Simulation summary

| Formula | System | Method | Remark | Result |
|---|---|---|---|---|
| Si0.5Ge0.5(100) 2×1 with a single Cl bonded to each dimer atom | etch step (*Ge)GeCl3 + *Ge-Cl → *Ge + *Ge + GeCl4(g) (GeCl4 leaving, with a neighbour's Cl; once the site has reacted with 2 Cl2), one Ge at the site starts with bonds of 2.17, 2.17 and 2.18 Å to Cl and 2.57 Å to another Ge, simulation cell of 1.22 nm² | transition-state theory on r2SCAN+rVV10 | this method missed its lab check on barriers; a lower path may exist; includes the strain of a crowded layer; one random arrangement of the alloy | lg(k/s⁻¹) at 25 °C, reactant state an intermediate 3.3; lg(k/s⁻¹) at 250 °C, reactant state an intermediate 7.4; lg(k/s⁻¹) at 600 °C, reactant state an intermediate 9.5 |
| I-covered Al(100) at a coverage of 6.3 I atoms/nm², starting from the clean surface | removal of one surface atom as AlI3(g), 1.27 nm² surface cell | rev-vdW-DF2//r2SCAN+rVV10 | not checked against measurements; a rebuilt layer, which a real surface needn't reach; an upper bound | energy cost of removal at the easiest site found, with any ligands abstracted from the surface 2.41 eV |
| wurtzite GaN | Ga-site B paired with Ga-site Mn, charge +1, C1 symmetry, local vibrational mode: the highest of 10 | r2SCAN meta-GGA | may lie within the host's longitudinal optical band | harm. freq. 764 1/cm; ω_harm (defect B: ¹¹B → ¹⁰B) 781 1/cm |
| wurtzite AlN | Al-site Hf paired with Al-site Zr, charge 0, spin 1, about Cs symmetry, nucleus: N with 3 Al at 1.89 to 1.90 Å, 1 Hf at 2.10 Å and 1 Zr at 2.79 Å, 2.79 Å from the atom with the most spin | r2SCAN on HSE06 geometries | the ground state is unsure; in a test radical the isotropic part was over 25% off the all-electron value | isotropic ¹⁴N hfcc 2.83 MHz; ¹⁴N anisotropic hyperfine constant b (A∥ = a + 2b) -0.72 MHz |
| amorphous oxide with a metal composition of In:Ga:Zn = 2:1:3 | O atom (neighbours In at 2.14 Å (which has 5 O), In at 2.24 Å (6 O), In at 2.26 Å (5 O), In at 2.30 Å (6 O)), sample 4, generated by quenching, no defect introduced | HSE06 ΔSCF on r2SCAN geometries | not checked against measurements; a learned potential made the glass | O 1s core-level shift (CLS) from the mean O binding energy in the pristine film -0.05 eV |
| electron-impact ion-pair formation from gas-phase Cr(CO)5(OH2) producing Cr(CO)4(OH2)⁻ and CO⁺ | - | B2GP-PLYP-D3(BJ)//ωB97X-D3(BJ) | not checked against measurements | thermodynamic energy threshold E_thr at 0 K 14.25 eV |
| a-InGaZnO4 with OH coverage of 6.9 nm⁻² | surface Ga atom (bonded to 3 O, and to N of the adsorbate; 1.1 Å below the adsorbate-free surface's top heavy atom) beside the adsorbed product of the step O-Hf(NEtMe)3* + H2O → O-Hf(NEtMe)2(OH)* + HNEtMe (earlier: Hf(NEtMe)4 binds at O-H and loses NEtMe as HNEtMe), adsorbed at an areal density of 0.86/nm² | r2SCAN ΔSCF on r2SCAN+rVV10 geometries | its lab check passed, but had no case like this; one small patch, and a learned potential made the glass; the surface is metastable, as it has a lower form; its calibration, in a metal, may not carry over; the product may have lower forms | binding energy E_b of the gallium 2p3/2 level with respect to the vacuum level of the surface without adsorbates (calibrated to one measured line) 1121.91 eV |
| B at a subsurface interstitial site of Cu(100) | 1.7 B nm⁻², minimum-energy site for 2.15 Å ≤ depth ≤ 4.3 Å | rev-vdW-DF2 | - | B z-coordinate relative to the top atoms of the clean slab (positive towards vacuum) -3.45 Å; distance from the boron atom to its nearest copper neighbor 1.95 Å; Bader charge of the boron atom -0.15 e |